Simulation summary

At the RPBE//rev-vdW-DF2 level, a layer of adsorbed SiCl on Si-terminated ZrSi<sub>2</sub>(021) (lattice parameters c < a < b) (0.92 nm² cell) (remark: not checked against measurements) shows a mean formation energy per adsorbate (1.1 per nm², against SiH4(g), HCl(g) and H2(g)) of -1.31 eV, a mean formation energy per adsorbate (2.2 per nm², against SiH4(g), HCl(g) and H2(g)) of -1.13 eV, a mean formation energy per adsorbate (3.3 per nm², against SiH4(g), HCl(g) and H2(g)) of -1.03 eV, a mean formation energy per adsorbate (5.5 per nm², against SiH4(g), HCl(g) and H2(g)) of -0.80 eV, a mean formation energy per adsorbate (6.6 per nm², against SiH4(g), HCl(g) and H2(g)) of -0.71 eV and a mean formation energy per adsorbate (7.6 per nm², against SiH4(g), HCl(g) and H2(g)) of -0.60 eV.

According to HISS, the Cl_O defect in a-In-Ga-Zn-O with a cation ratio of In:Ga:Zn = 1:1:2 (at an O site originally bonded to Ga at 1.88 Å, Zn at 2.02 Å, Zn at 2.07 Å, Zn at 2.08 Å) (remark: a learned potential made the glass; not checked against measurements; one site in one model; may include the glass's own relaxation) has a transition level below conduction band (+1/-1) of -1.01 eV.

According to ωB97M-V//ωB97X-D3(BJ), the gas-phase dissociative ionization e⁻ + RuCp(SiH3)(CO) → RuCp(CO) + SiH3⁺ + 2 e⁻ (remark: not checked against measurements) has a thermochemical threshold energy at 0 K of 11.44 eV.

According to LAK + defect scattering theory, carbon incorporated on the silicon sublattice (C<sub>Si</sub>) in Ti<sub>5</sub>Si<sub>3</sub> (P6<sub>3</sub>/mcm) (remark: not checked against measurements; only the initial slope, as a whole at.% may add far less) has a residual resistivity in the dilute limit (averaged over directions) of 19.1 μΩ cm per at.%.

At the r²SCAN ΔSCF on r²SCAN+rVV10 geometries level, the fluorinated (111) face of bixbyite-structured In<sub>2</sub>O<sub>3</sub> carrying 10.1 fluorine atoms per square nanometer (remark: its lab check passed, but had no case like this; one of several forms of this termination; its calibration, in a metal, may not carry over) shows a core-level In 3d5/2 binding energy (interior line, about 5 Å deep, from the vacuum level, calibrated to one measured line) of 450.53 eV.

At the a collision-limit estimate on r²SCAN-D4//PBE0-D3(BJ) level, the gas-phase reaction [InMe2(OiPr)]2 → 2 InMe2(OiPr) (remark: not checked against measurements) shows a log10 of an upper bound on the high-pressure rate constant in s⁻¹ (200 °C) of -2.3, a log10 of an upper bound on the high-pressure rate constant in s⁻¹ (300 °C) of 1.8 and a log10 of an upper bound on the high-pressure rate constant in s⁻¹ (400 °C) of 4.6.

According to r²SCAN, tin-doped GaAs (F-43m) with a dopant concentration of 3.4×10²⁰ atoms/cm³ (1.56% of the gallium replaced) (periodic array of neutral dopants, at the undoped r2SCAN lattice, no spin-orbit coupling) (remark: not checked against measurements) has a computed band gap of the undoped host of 0.925 eV.

At the HSE06 on r²SCAN geometries level, amorphous InGaZnO4 of low density (5.24 g/cm³) (defect-free) (remark: such values missed their lab check, which had only other elements; a learned potential made the glass) shows a mean size of the quadrupole coupling C_Q of ¹¹⁵In (mean over 8 quenched samples) of 230 MHz, a mean size of the quadrupole coupling C_Q of ¹¹⁵In (lowest of 8 quenched samples) of 218 MHz, a mean size of the quadrupole coupling C_Q of ¹¹⁵In (highest of 8 quenched samples) of 239 MHz and a scatter (1σ) of the mean size of the quadrupole coupling C_Q of ¹¹⁵In (over 8 quenched samples) of 7 MHz.

According to r²SCAN+rVV10, one H2O molecule in hydrogenated amorphous SiCN with 39 atomic percent hydrogen (simulated as Si<sub>36</sub>N<sub>22</sub>C<sub>28</sub>H<sub>54</sub>) (at one cell's bottleneck, in a ring of 13 Si, 10 C and 3 N atoms, centred 1.92 Å from the nearest atom of the undisturbed glass, closest contact H to H 1.95 Å) (remark: the glass is a bond-switching model; for the intact gas, which may also react with the glass) has a length of the hop over the barrier of 5.2 Å, a largest net move of an atom of the glass in the hop over the barrier of 0.7 Å, a barrier of that single hop from its shallower side (at coarser settings) of 0.54 eV and a barrier of that single hop from its deeper side (at coarser settings) of 0.66 eV.

At the rev-vdW-DF2 level, Rh(111) with adsorbed cyclo-CCCHCHCHCH (remark: this method missed its lab check) shows a formation energy (against CH4(g) and H2(g)) of 6.02 eV.

At the r²SCAN on r²SCAN+rVV10 geometries level, an Al atom (bonded to 3 Cl, and to F of the surface) of intact adsorbed AlCl3 on amorphous Al<sub>2</sub>O<sub>3</sub> with a surface fluorine density of 7.2 nm⁻² (coverage 0.90 per nm²) (remark: one small patch, and a learned potential made the glass; the surface is metastable, as it has a lower form; a bond of the surface opens) shows a Bader charge of Al (ground state) of 2.42 e, a Bader charge of Al (with the core hole, counting its charge) of 2.66 e and an adsorbate's gain of Bader electrons with the core hole (which overstates the charge transfer) of 0.12.

According to rev-vdW-DF2, Mo(NH<sub>3</sub>)Cl<sub>2</sub> bound to the (001) face of β-Mo<sub>2</sub>N terminated by both molybdenum and nitrogen (remark: this method missed its lab check) has a formation energy (against Mo(s), HCl(g), NH3(g) and H2(g)) of -3.90 eV.

According to HSE06, a vacancy of Te beside a vacancy of Te across the layer in free-standing monolayer 2H-WTe2 has a most stable charge with Fermi level in mid gap of 0.00 e, a highest stable charge of 0.00 e and a lowest stable charge of -1 e.

According to LAK on r²SCAN+rVV10 geometries, Re-doped 2H-MoSe<sub>2</sub> (P63/mmc) with 3.12% of Mo sites substituted (5.0×10²⁰ cm⁻³) (bulk layered crystal, periodic array of neutral dopants, at the undoped r2SCAN+rVV10 lattice, no spin-orbit coupling) (remark: not checked against measurements; one dopant per cell can't show mixed charge states) has a number of free electrons per dopant of 1.

At the ωB97M-V//ωB97X-D3(BJ) level, the gas-phase dissociative electron attachment e⁻ + PH2(NHMe) → PH2 + NHMe⁻ (remark: not checked against measurements) shows a thermochemical threshold energy at 0 K of 2.70 eV.

According to r²SCAN+rVV10, the etch step (*Si)2(*SiCl)SiCl + MeOH(g) → (*Si)2(*SiCl)Si(OCH3) + HCl(g) (MeOH replacing Cl) on chlorine-passivated Si(100)-2×1 surface with one chlorine atom on each dimer atom (1.18 nm² cell) (remark: its k-points omit Γ, so the gap may be too wide) has a highest occupied level of the slab (before the step, relative to vacuum) of -6.21 eV, a lowest unoccupied level of the slab (before the step, relative to vacuum) of -4.71 eV and a highest occupied level of the slab (after the step, with any gaseous product gone, relative to vacuum) of -5.91 eV.